Simulation summary

Task: estimate the G0W0@ωB97X-D3(BJ)//ωB97X-D3(BJ) result for gaseous CH3Br (name: bromomethane) (remark: not checked against measurements).
Answer: electron binding energy of occupied level 4, numbered downward from the highest with degenerate levels taken together 22.1 eV and electron binding energy of occupied level 5, numbered downward from the highest with degenerate levels taken together 25.6 eV